crystal & space group & system & theory & result \\
\hline
ordered MnS0.5Se0.5 & R-3m & no spin & RPBE & N(E) within ~0.4 eV of EF 1.260 states/eV per atom \\
KScSiO4 & P6_3 & - & r2SCAN meta-GGA & average volume per atom 16.7 Å³ per atom \\
ordered MoSe1.5Te0.5 & P3m1 & +1.5% biaxial strain in the (0001) plane, other dimensions held & PBE+D3(BJ) & wavenumber of the lowest-lying optical phonon at the Brillouin zone centre (negative if imaginary) 28.12 cm-1 \\
Y2InGa3N6 & P31m & -2% biaxial strain in the (0001) plane & HSE06@PBE & calculated bandgap 2.12 eV \\
KLaTi2O6 & Fm-3m & - & HSE06 hybrid DFT & calculated bandgap 3.24 eV \\
ordered Rb0.4K0.6Cl & C2/m & +1% biaxial strain in the (001) plane & GGA-PBEsol & unit cell dimension a 16.25 angstrom; unit cell dimension b 5.397 angstrom; cell parameter along the c axis 6.532 angstrom; ρ 2.805 g/cm3; mean distance to the closest neighbouring atom 3.237 angstrom; minimum first-shell distance around Rb 3.248 angstrom \\
HfVP2 & Imm2 & - & MACE-MPA-0 (machine-learned potential) & average volume per atom 15.6 Å³ per atom \\
antiperovskite La3AlN & - & - & MS2 & N(E) within ~0.2 eV of EF 0.475 states/eV per atom \\